| Crystal | Space group | Functional | Isotropic shear modulus μ (Hill approximation) [GPa] | Young's modulus (Voigt–Reuss–Hill average) [GPa] | VRH Poisson's ratio | Aggregate compressional wave velocity VP [km/s] | Transverse sound velocity vt of the polycrystalline aggregate [km/s] | θD from elastic constants [K] |
|---|---|---|---|---|---|---|---|---|
| Cu2AgAu | P2/m | EAM (force field) | 33.97 | 94.04 | 0.384 | 3.853 | 1.670 | 229.2 |
| NiAs2 | C2/c | PET-OMAD-S (machine-learned potential) | 44.23 | 112.6 | 0.273 | 4.578 | 2.558 | 329.2 |